Computed values

r²SCAN run on Ba-Pt-Cd compound BaPtCd2 in Cmcm finished: formation energy per atom = -0.6 eV atom⁻¹
r²SCAN run on Y-Ru-Ir compound Y3RuIr2 in P-3m1 finished: cell volume per atom = 20 Å³/atom
r²SCAN run on scandium nickel palladium carbide Sc2NiPdC in P4/mmm finished: CIE L* = 77, a* = -5, CIELAB yellow-blue coordinate b* = 15, chroma in the CIE L*a*b* colour space = 16
r²SCAN run on Y3Se2S in P-3m1 finished: density of states at the Fermi energy = 0.50 per eV per atom